First-principles data

| formula | space group | theory | remark | mixing energy relative to K2HN and Ag2HN in the R3m structure [meV atom⁻¹] |
|---|---|---|---|---|
| KAgHN | R3m | DFT-PBE | doubtful: the cell and its end members may not have kept one structure | -113.3 |